DFT results

K2AuH in Cmcm
functional: r²SCAN+rVV10 shifted to the HSE06 gap
n(0): 2.37
electronic dielectric constant: 5.62
refractive index at 589 nm: 2.73
double refraction at long wavelengths: 0.596
Δn at 589 nm: 0.779
direct-transition absorption onset at α = 1 × 10⁴ cm⁻¹: 1.72 eV